| Crystal | Space group | Case | experiment | Method | Remark | Result |
|---|---|---|---|---|---|---|
| Ga4Se3S | Pmc21 | sheet, 2 layers | - | r2SCAN-L | doubtful | valence band maximum below the vacuum level 5.80 eV |
| I2La2Pb | P-3m1 | 2D sheet, 3-layer slab | - | optB86b-vdW | - | valence band maximum below the vacuum level 4.44 eV |
| CaAuP | P63/mmc | (11-20) surface, 4.2 Å film | - | PBEsol | - | surface energy γ 1.04 J m-2 |
| Ag | Fm-3m | Ge on a lattice site, 1/27 substitution | - | r2SCAN | - | lattice parameter a 4.106 Å; average nearest-neighbor distance at the 12-coordinate dopant site 2.905 Å; change in average atomic volume 0.203 % |
| CaHgP2Sr(110) slab | Cmc21 | t_film = 12.3 Å | - | vdW-DF3-opt1 | - | valence band maximum below the vacuum level 3.32 eV |
| Al4HfIr5 | P4/mmm | Ru atom occupying an Ir lattice site (13-fold site), 1/20 substitution | - | r2SCAN+D3(BJ)-ATM | doubtful: it includes the strain energy of another functional's geometry | energy of substitution 0.73 eV |
| FMnRaSb | P4/nmm | - | - | r2SCAN | not the ground state | total magnetic moment per atom 1.14 μB per atom |
| Cs4Hg4KRb3Te4 | P222 | - | - | PBEsol | - | volume per atom 40.0 Å^3/atom |
| BeCd3Te4(100) slab | I-42m | t_film = 12.5 Å | - | PBEsol | - | conduction band minimum below the vacuum level 4.67 eV |
| GaAlBAs3 | Cm | (010) surface, 5.6 Å film | - | HSE06 | - | calculated smallest direct gap 1.123 eV |
| Au5Ca6Cu | Cmmm | neutral Au vacancy (site 3 of 3), 36-atom simulation cell | - | r2SCAN | - | density of states within about 0.4 eV of the Fermi energy 0.619 states/eV per atom |
| MnGa12 | Im-3 | - | - | HSE06 | - | calculated band gap 0.00 eV |
| Cd4GeSe6 | Cc | Li atom occupying a Cd lattice site (site 2 of 4), 1/16 substitution | undoped Cd4GeSe6 (Cc): band gap = 1.77 eV (single crystal, direct, photocurrent quantum yield spectra) | HSE06 | - | calculated largest energy gap near the Fermi level 1.737 eV; calculated highest occupied to lowest unoccupied eigenvalue gap 0.000 eV |
| C5MoSi2Ta2 | P3m1 | Al atom occupying a Si lattice site (site 1 of 2), 1/8 substitution | - | PBEsol | - | energy of substitution -0.15 eV |
| As2HfP2Ti3 | P3m1 | C atom occupying a P lattice site (next to 6 Ti), 1/8 substitution | - | LDA | doubtful: it includes the strain energy of another functional's geometry | energy of substitution 1.49 eV |
| BaSr2AlO4F | I4/mcm | In substituting for Sr, 1 in 8 | - | r2SCAN+D3(BJ)-ATM | - | energy of substitution 5.25 eV |
| Sb2Sr2Te(101) slab | I4/mmm | t_film = 12.5 Å | - | HSE06 | - | valence band maximum below the vacuum level 2.79 eV |
| KP2Rh2(100) slab | I4/mmm | t_film = 7.8 Å | - | PBEsol | - | work function 4.33 eV |
| CuAl2-type NiTa2 | - | Au atom occupying a Ni lattice site, 1/8 substitution | - | r2SCAN | - | lattice parameter a 6.242 Å; c lattice constant 4.866 Å; average nearest-neighbor distance at the 10-coordinate dopant site 2.678 Å; change in average atomic volume 2.220 % |
| VW | Cmmm | - | - | HSE06 | - | calculated band gap 0.00 eV |
| CdHgTe2 | Pm | neutral Hg vacancy (site 2 of 3), 24-atom supercell, elemental reference states | - | MS0 | doubtful: it includes the strain energy of another functional's geometry | formation energy 2.04 eV |
| AlLaMgNi | - | (110) slab, around 8 Å in thickness, indices relative to the ordered structure's axes | - | WC | - | work function 3.61 eV |
| Co3Zn(10-10) slab | R-3m | t_film = 4.3 Å | - | HSEsol | - | work function 4.45 eV |
| CdI2-type SiS2 | P-3m1 | - | - | LDA | - | me* 0.35 m_0 |